When Ba2V2Se2OF2 (I4/mmm) (-1.5% uniaxial strain along [100]) is calculated with r²SCAN (remark: not the ground state), the total magnetic moment per atom is 0.67 μ_B/atom. We ran LDA+U on Sr2Cr3As2O2 (#119) and found that its total magnetic moment per atom is 0.37 μ_B/atom. When GdScO3 (Pnma) (-3% uniaxial strain along [001], other dimensions held) is calculated with HSE, the total magnetic moment per atom is 1.40 μ_B/atom. We ran r²SCAN+SOC on MoPt2Se4Te2 (#164) (remark: doubtful: the run may have ended in a false, metastable or unconverged electronic or spin state) and found that its total magnetic moment per atom is 0.01 μ_B/atom.